## gallium zinc oxide (amorphous, 1 Ga per 5 Zn), O atom (bonded to 4 Zn; 3.25 Å from the defect) at interstitial H (charge +1; as a hydroxyl; nearest metals Zn at 2.3 Å, Zn at 2.4 Å, Zn at 2.5 Å, Zn at 2.7 Å and Zn at 3.0 Å)
LAK on r2SCAN geometries results
remark: such values missed their lab check; a learned potential made the glass; the sign means little, as η is near 1
electric quadrupole coupling constant C_Q of the O-17 nucleus: 1.53 MHz

## gas-phase reaction PdBr2 → PdBr + Br
a collision-limit estimate on ωB97M-V//PBE0-D3(BJ) results
remark: not checked against measurements; unsure, as CCSD(T) disagrees; a ground state's spin is unsure
log10 of the upper-bound first-order rate constant (s⁻¹) in the high-pressure limit at 200 °C: -1.3
log10 of the upper-bound first-order rate constant (s⁻¹) in the high-pressure limit at 300 °C: 1.7
log10 of the upper-bound first-order rate constant (s⁻¹) in the high-pressure limit at 400 °C: 3.8

## gaseous Ge(OMe), name: methoxogermanium
ωB97M-V//ωB97X-D3(BJ) results
Ge 4p component of the MO emptied upon vertical ionization: 92 %
r_rms (ionized orbital, vertical ionization): 1.7 angstrom

## Cu(111) with 1.1 Cl per nm² on its terrace, etch step *Cu + *Cl → CuCl(g) (the Cu is an adatom, and takes Cl from the terrace), 0.88 nm² cell
r2SCAN+rVV10 results
Bader charge of the reacting Cl atom at the transition state: -0.58 e

## gas-phase electron–CoBr(CO)₂ collision process yielding the Co(CO)₂⁺ fragment ion, a neutral Br atom and 2 free electrons
B2GP-PLYP-D3(BJ)//ωB97X-D3(BJ) results
remark: not checked against measurements
reaction threshold energy from thermochemistry at 0 K: 10.21 eV

## IrH(PF3)2 adsorbed on Ir(111)
optB88-vdW//rev-vdW-DF2 results
remark: the same calculation in rev-vdW-DF2 missed its lab check; some starts fell apart, so it may be short-lived
energy of formation from Ir(s), HF(g), PH₃(g) and H₂(g): -5.75 eV

## the gas-phase dissociative ionization e⁻ + GeH2(NH2) → GeH(NH2)⁺ + H + 2 e⁻
PBE0-D3(BJ)//ωB97X-D3(BJ) results
remark: not checked against measurements
reaction threshold energy from thermochemistry at 0 K: 10.35 eV

## gaseous IrF2, name: iridium difluoride
ωB97M-V//ωB97X-D3(BJ) results
remark: not checked against measurements
vertical IE: 10.76 eV
adiabatic ionization energy (AIE): 10.70 eV
adiabatic electron affinity EA_ad: 2.50 eV

## gas-phase dissociation HfCl2(OtBu) → HfCl(OtBu) + Cl
r2SCAN-D4//ωB97X-D3(BJ) results
remark: not checked against measurements; the spin-orbit correction may lower a closed shell slightly too much
ΔE_diss(0 K): 5.44 eV

## w-AlN, biaxially strained (+3%) (0001) film, coherent polarization reversal through the layered hexagonal phase
r2SCAN+rVV10 results
switched charge density along c divided by two (Ps): 121.0 μC/cm²
mean anion displacement relative to the cations: 1.072 angstrom
effective charge of an anion over its travel: -3.04 e

## underdense amorphous InGaZnO₄ of density 5.53 g/cm³, O atom (of a hydroxyl; neighbours Zn at 2.09 Å (which has 4 O), In at 2.11 Å (5 O), In at 2.27 Å (5 O); H at 0.970 Å; 0.97 Å from the defect) at an O vacancy holding two H (charge +2; as one H on metal and a hydroxyl; the missing O was bonded to 1 In, 1 Ga and 1 Zn; nearest metals Zn at 1.9 Å, In at 2.1 Å, Ga at 2.7 Å, Zn at 3.4 Å and Zn at 3.4 Å)
HSE06 on r2SCAN geometries results
remark: such values missed their lab check; a learned potential made the glass
electric quadrupole coupling constant C_Q of the O-17 nucleus: -6.68 MHz
ηQ: 0.56

## pristine W(110), reaction C4H12NSi* + H2 → C4H13NSi + H* at a full inhibitor layer of bis(dimethylamino)dimethylsilane (bound by SiMe2(NMe2)2 → SiC4H12N* + C2H6N*; 1.3 per nm²), lateral cell area: 1.48 nm²
RPBE//r2SCAN+rVV10 results
remark: r2SCAN+rVV10 missed its lab check on layers' densities and losses
net reaction energy with reactants and products at infinite separation: -0.24 eV

## the sublimation Ti2(OiPr)4Cl4(s) → Ti2(OiPr)4Cl4(g), molecular crystal, space group P21/c, 2 formula units per primitive cell
r2SCAN-D4//rev-vdW-DF2 results
remark: the same calculation in rev-vdW-DF2 missed its lab check on differences between like compounds
ΔE_sub (static, no vibrations): 120.9 kJ/mol
enthalpy of sublimation at 298 K: 116.9 kJ/mol
static sublimation energy (D4 dispersion term only): 75.5 kJ/mol

## indium zinc oxide (amorphous, 2 In per 1 Zn), H atom (neighbours In at 1.81 Å (which has 4 O), In at 2.02 Å (3 O); nearest O at 2.45 and 2.69 Å) at an O vacancy holding one H (charge 0; as H on metal; the missing O was bonded to 3 In; nearest metals In at 1.7 Å, Zn at 2.4 Å, In at 2.5 Å, Zn at 2.5 Å and Zn at 3.2 Å)
LAK on r2SCAN geometries results
remark: a learned potential made the glass; the structure isn't a minimum in HSE06; it may ionize in a larger cell; this form is never the stable one in HSE06
s-orbital spin population in the atom's PAW sphere: 0.044 electrons

## surface reaction of acac ligands with adsorbed CH₃OH to adsorbed Hacac and CH₃O on Ru(10-15), Hacac: acetylacetone (enol), acac: acetylacetonate
harmonic transition-state theory on optB88-vdW//rev-vdW-DF2 results
remark: the same calculation in rev-vdW-DF2 missed its lab check on barriers; a lower minimum lies just before the saddle
base-10 logarithm of the per-site forward rate constant in s⁻¹ at 200 °C and unit coverages: 9.9
base-10 logarithm of the per-site forward rate constant in s⁻¹ at 300 °C and unit coverages: 10.3
base-10 logarithm of the per-site forward rate constant in s⁻¹ at 400 °C and unit coverages: 10.5

## clean m-HfO₂(-111), C atom (in C5HF6O2; bonded to O and 2 C; one of 2 alike) of reacted hexafluoroacetylacetone (enol) (split into C5HF6O2 (on Hf) and H (on O)), adsorbed at an areal density of 0.76/nm²
r2SCAN on r2SCAN+rVV10 geometries results
remark: other products may be lower; less sure, as electrons probably drifted into a level that the hole pulls down
QTAIM charge of C in the presence of the core hole, including the hole's charge: -0.19 e
increase in the adsorbate's Bader electron population with the core hole (an overestimate of the charge transfer): 0.30

## diamond-cubic Ge in Fd-3m, nitrogen–hydrogen defect pair (N_Ge–Hᵢ), lowest-energy configuration for each charge state
HSE06 results
formation energy relative to the unstrained crystal at -1.5% hydrostatic volume strain, defect charge 0: -79 meV
formation energy relative to the unstrained crystal at +1.5% hydrostatic volume strain, defect charge 0: 73 meV
change in defect formation energy at -2% biaxial strain in the (001) plane, most favorable orientation, charge state 0: -172 meV
change in defect formation energy at +2% biaxial strain in the (001) plane, most favorable orientation, charge state 0: 99 meV
E_form(ε = -1%) − E_form(ε = 0), uniaxial σ ∥ [110], q = 0, lowest-energy orientation: -101 meV
E_form(ε = +1%) − E_form(ε = 0), uniaxial σ ∥ [110], q = 0, lowest-energy orientation: -37 meV

## aqueous conversion of [Fe(OH)(H2O)5]⁺ (octahedral, quintet) to [Fe(OH)(H2O)4]⁺ (trigonal bipyramidal, quintet), water gained or lost referenced to the liquid
PBE0-D3(BJ)/SMD//B3LYP-D4 with no outer waters results
remark: not checked against measurements
ΔG°(25 °C): -0.5 kJ/mol

## CaZrO₃ perovskite, (111) film, 0% epitaxial strain, P21/c structure
HSE06 on r2SCAN+rVV10 geometries results
remark: not checked against measurements
calculated band gap Eg: 5.59 eV

## gaseous PFCl2, name: dichlorofluorophosphine
B2GP-PLYP-D3(BJ)//ωB97X-D3(BJ) results
vertical IE: 10.77 eV

## the Σ83 (735)[11-2] symmetric tilt grain boundary in fcc Al
r2SCAN + Landauer transport results
remark: this method missed its lab check
specific resistance (resistance × area): 0.405 fΩ m²
mean probability of electron backscattering at the interface: 36.1 %
ballistic Landauer conductance per unit area: 0.8924 ×10¹⁵ S/m²

## perovskite BaTiO3, (001) film at -3% biaxial strain, space group P4mm
r2SCAN+rVV10 results
remark: not checked against measurements
effective number of nearest neighbors around Ti: 5
maximum Ti displacement from the ideal position: 0.23 angstrom
maximum O displacement from the ideal position: 0.05 angstrom

## gas-phase ion-pair formation e⁻ + tmeda → (CH3)2NCHCH2N(CH3)2⁺ + H⁻ + e⁻, parent molecule: tetramethylethylenediamine
PBE0-D3(BJ)//ωB97X-D3(BJ) results
remark: not checked against measurements
reaction threshold energy from thermochemistry at 0 K: 8.19 eV

## gaseous RhMe(CO)2⁻, doublet, anion of: dicarbonyl(methyl)rhodium
ωB97X-D3(BJ) results
zero-point energy: 1.343 eV

## pristine Mo(110), bis(ethylcyclopentadienyl)ruthenium adsorbed on a full inhibitor layer of 3-hexyne (bound by hexyne → C6H9* + ½ H2; 3.3 per nm²), lateral cell area: 1.54 nm²
r2SCAN+rVV10 results
shortest ruthenium–hydrogen distance, from the molecule to an inhibitor: 3.15 angstrom
precursor Ru height relative to the top of the undisturbed layer (highest heavy atom): 3.1 angstrom
net charge of the adsorbed molecule by Bader charge analysis: 0.00 e

## diamond cubic Si in Fd-3m, palladium–hydrogen defect pair (Pd_Si–Hᵢ), charge 0, spin 1/2, about C1 symmetry, nucleus: Si with 4 Si at 2.35 to 2.36 Å, 3.85 Å from the atom with the most spin
DD-PBE0 on HSE06 geometries results
remark: the isotropic part lacks core polarization
²⁹Si Fermi contact term: -18.9 MHz
axial component b of the ²⁹Si hyperfine tensor (A∥ = a + 2b): -3.67 MHz

## 4H-SiC in P63mc, interstitial C next to interstitial C, 4H polytype, charge +2, on the C site with 4 Si at 1.88 to 1.90 Å and the C site with 4 Si at 1.89 Å, atom: Si with 5 C at 1.79 to 1.98 Å and 2 Si at 2.63 Å, 1.8 Å from the defect
HSE06 ΔSCF on r2SCAN geometries results
remark: such values missed their lab check; the frozen core may make Si's shifts 10 to 20% too large
ΔEB(Si 2p) relative to the same site in the perfect lattice: 1.40 eV
Si 2p BE shift referenced to the mean over Si sites in the pristine host: 1.42 eV

## MoSe₂ multilayer with 4 layers in AbA BaB AbA BaB registry, stacking listed bottom to top, anions in uppercase
rev-vdW-DF2 with spin-orbit coupling results
remark: not checked against measurements
valence-band maximum (VBM) at Γ vs. vacuum above the slab: -5.235 eV
wavefunction weight on layer 1 from the bottom at the valence band edge Ev: 10 %
wavefunction weight on layer 2 from the bottom at the valence band edge Ev: 40 %
wavefunction weight on layer 3 from the bottom at the valence band edge Ev: 40 %
wavefunction weight on layer 4 from the bottom at the valence band edge Ev: 10 %
CBM at 0.56 of Γ→K vs. vacuum (top surface): -4.316 eV

## nitrided SiO2 on 4H-SiC(11-20), Si atom (bonded to 1 O at 1.65 Å, 1 N at 1.79 Å and 2 C at 1.80 to 1.92 Å; 1.8 Å from the defect's centre; 0.7 Å into the 4H-SiC from the interface) at a C dangling bond (backed by three Si) (charge -1; 0.7 Å into the 4H-SiC from the interface) in a stack
r2SCAN ΔSCF on HSE06 geometries results
remark: atoms' shifts narrowly missed their lab check; one small model of the interface; the frozen core made Si's shifts 12% too large in test molecules
EB(Si 2p, with defect) − EB(Si 2p, same atom without defect): -1.09 eV

## α-quartz SiO₂ in P3₂21, tin–oxygen defect pair (Sn_Si–Oᵢ), charge +1, spin 1/2, about C1 symmetry, nucleus: Si with 4 O at 1.61 to 1.62 Å, 3.67 Å from the atom with the most spin
PBEsol on HSE06 geometries results
net spin within the atom's Voronoi cell: 0.000 electrons

## 6-atom Al cluster on TiN(111) terminated by a complete NH layer at the positions of the next N layer, lowest in energy among the flat-lying isomers
r2SCAN+rVV10 results
remark: an idealized termination
shortest intracluster Al–Al distance: 2.62 angstrom
minimum distance to surface N atoms: 1.92 angstrom
overall charge state of the cluster from Bader charge analysis: 7.53 e
cluster-projected net spin moment, Hirshfeld scheme: 0.0 μB
metal–support adhesion energy of the whole cluster, with the free cluster held in its adsorbed shape (positive if bound): 9.12 eV

## a free-standing (001) film of 6 cation layers cut from polar orthorhombic (Pca21) ZrO2, polar axis c, 1×2 cell, with 2 × (OH⁻ added on the positive face and H⁺ added on the negative face), doped with 2 N for O and 1 O vacancy per 53 Å² cell, dopants in the outermost cation layer at the polarization's positive face
r2SCAN+rVV10 results
remark: not checked against measurements; includes a lasting rearrangement of the host
shortest distance from O vacancy to N: 5.22 Å
smallest nitrogen–nitrogen spacing: 3.27 angstrom
average change in the vectors between bonded atoms far from any dopant: 0.09 angstrom